First-principles data

[LAK on r2SCAN geometries] reduced-density amorphous InGaZnO₄ (ρ = 4.75 g cm⁻³), O atom (neighbours Ga at 1.82 Å (which has 3 O), Zn at 1.96 Å (4 O), In at 2.06 Å (4 O); 2.75 Å from the defect) at an O vacancy holding one H (charge 0; as H on metal; the missing O was bonded to 2 In and 1 Ga; nearest metals Ga at 1.8 Å, In at 2.2 Å, In at 2.4 Å, Ga at 3.3 Å and Zn at 3.3 Å) (remark: a learned potential made the glass; it may ionize in a larger cell; this form is never the stable one in HSE06): atomic s spin population ρ_s in the PAW sphere = 0.007 electrons, n_p↑ − n_p↓ within the atomic PAW sphere = 0.029 electrons